{"compound": "(100) Mg2FeIr5B2 surface", "space_group": "P4/mbm, no. 127", "system": "B termination above Ir and, on the other side, Mg termination above Ir", "method": "DFT (r2SCAN)", "mean surface energy [J/m²]": 2.38, "mean tensile surface stress averaged over directions [N/m]": 1.3}
{"compound": "(111) Co7NiSi16 surface", "space_group": "Fm-3m, no. 225", "system": "4 Si termination above 4 Co and, on the other side, 4 Si termination above Co3Ni", "method": "DFT (r2SCAN)", "mean surface energy [J/m²]": 1.66, "mean tensile surface stress averaged over directions [N/m]": 0.3}
{"compound": "D03 Ta3W", "space_group": "Fm-3m", "system": "(111) surface, ending in Ta over Ta and W and, on the other side, ending in Ta over W", "method": "DFT (r2SCAN)", "mean surface energy [J/m²]": 3.22, "mean tensile surface stress averaged over directions [N/m]": 2.0}
{"compound": "NiCoAsO6", "space_group": "P-31c", "system": "(0001) surface, ending in 3 O over CoAs and, on the other side, ending in Ni over 3 O", "method": "DFT (r2SCAN)", "mean surface energy [J/m²]": 1.07, "mean tensile surface stress averaged over directions [N/m]": -1.6}
{"compound": "(011) SrPd2Al5 surface", "space_group": "Immm, no. 71", "system": "Sr termination above Al and, on the other side, Al termination above Pd", "method": "DFT (r2SCAN)", "mean surface energy [J/m²]": 1.31, "mean tensile surface stress averaged over directions [N/m]": 0.6}
{"compound": "(101) Ba10Bi4O3 surface", "space_group": "I4/mmm, no. 139", "system": "half a layer of BaO termination above Ba, BaO and Ba and, on the other side, half a layer of BaO termination above Ba and Bi", "method": "r2SCAN+rVV10", "mean surface energy [J/m²]": 0.54, "mean tensile surface stress averaged over directions [N/m]": 0.8}
{"compound": "(110) La2InGe2 surface", "space_group": "P4/mbm, no. 127", "system": "La termination above 2 In and, on the other side, Ge termination above La2Ge2", "method": "DFT (r2SCAN)", "mean surface energy [J/m²]": 0.90, "mean tensile surface stress averaged over directions [N/m]": 1.4}
{"compound": "LaFeN2", "space_group": "P3121", "system": "(10-10) surface, ending in N over La and, on the other side, ending in N over LaFe", "method": "DFT (r2SCAN)", "mean surface energy [J/m²]": 1.40, "filled surface states above valence top [eV]": 0.38, "empty surface states below conduction bottom [eV]": 0.46, "mean tensile surface stress averaged over directions [N/m]": -0.5}
{"compound": "(10-11) Y10IrAl3 surface", "space_group": "P63/mmc, no. 194", "system": "2 Y termination above 2 Y and 3 Y and, on the other side, Y termination above 2 Al", "method": "DFT (r2SCAN)", "mean surface energy [J/m²]": 1.18, "mean tensile surface stress averaged over directions [N/m]": 1.1}
{"compound": "(110) Ti3Sn2O10 surface", "space_group": "Cmm2, no. 35", "system": "5 O termination above Ti4Sn and, on the other side, 5 O termination above Ti2Sn3", "method": "DFT (r2SCAN)", "mean surface energy [J/m²]": 1.10, "mean tensile surface stress averaged over directions [N/m]": 0.6}
{"compound": "(001) AgCuInGaTe4 surface", "space_group": "I-4, no. 82", "system": "half a layer of Te termination above CuIn and, on the other side, half a layer of Te termination above AgGa", "method": "r2SCAN+rVV10", "mean surface energy [J/m²]": 0.63, "mean tensile surface stress averaged over directions [N/m]": 0.7}
{"compound": "(001) Ta4VMn5 surface", "space_group": "P4/mmm, no. 123", "system": "Ta termination above Mn, Ta, Mn, Ta and Mn and, on the other side, Mn termination above V", "method": "DFT (r2SCAN)", "mean surface energy [J/m²]": 2.31, "mean tensile surface stress averaged over directions [N/m]": 3.2}
{"compound": "(111) Au4Al surface", "space_group": "P213, no. 198", "system": "3 Au termination above 3 Au and Al and, on the other side, 3 Au termination above 3 Au and 3 Al", "method": "DFT (r2SCAN)", "mean surface energy [J/m²]": 0.91, "mean tensile surface stress averaged over directions [N/m]": 1.7}
{"compound": "(10-10) Sc5Si3 surface", "space_group": "P63/mcm, no. 193", "system": "Sc termination above Sc and Si and, on the other side, ScSi termination above Sc", "method": "DFT (r2SCAN)", "mean surface energy [J/m²]": 1.63, "mean tensile surface stress averaged over directions [N/m]": 0.7}
{"compound": "(001) InGa7N8 surface", "space_group": "Cm, no. 8", "system": "Ga2N2 termination above N and, on the other side, Ga2N2 termination above InGaN2", "method": "DFT (r2SCAN)", "mean surface energy [J/m²]": 1.77, "filled surface states above valence top [eV]": 0.42, "mean tensile surface stress averaged over directions [N/m]": -1.5}
{"compound": "MgRh3", "space_group": "Imm2", "system": "(011) surface, ending in Mg over Rh and, on the other side, ending in Rh over Rh and Rh", "method": "DFT (r2SCAN)", "mean surface energy [J/m²]": 2.19, "mean tensile surface stress averaged over directions [N/m]": 3.1}